[TASK] O-deficient site (V_O) with added H close to the a-Hf0.5Zr0.5O2/a-SiO2 interface, 0.3 Å into the amorphous Hf0.5Zr0.5O2 from interface 1 (remark: one site in one model; the passivant doesn't stay bonded at the defect; includes a wider rearrangement of the stack; the same calculation in HSE06 missed its lab check): Fermi level above the amorphous Hf0.5Zr0.5O2 VBM at which charge states +3 and +1 have equal formation energy = 1.74 eV